First-principles data

With LDA+U, we obtain for MgGeP2 (space group I-42d) a computed widest gap in the density of states around E<sub>F</sub> of 1.318 eV and a computed gap between the highest occupied and lowest unoccupied levels of 1.318 eV. In the lab, MgGeP2 (sphalerite, F-43m) shows a band gap of 2.0 eV.

Calculations on Cu2 Ga3 Ni1 Sc2 Zr1 (space group Amm2, No. 38) with HSE yield a computed E<sub>gap</sub> of 0.00 eV.

With PBEsol+D3(BJ)+SOC, we obtain for an Al1 Ga1 P2(001) slab (space group P2/m, No. 10) (6.5 Å thick film) an E<sub>vac</sub> − E<sub>CBM</sub> of 3.36 eV.

Calculations on Bi1 Ga14 Se7 Te13 (space group P1, No. 1) with HSE (remark: doubtful) yield a largest atomic spin magnetic moment of 0.000 μB.